First-principles data

1. SrV4O9 [P4/n]: r2SCAN+U, with HSE06's ε∞ static k value 7.1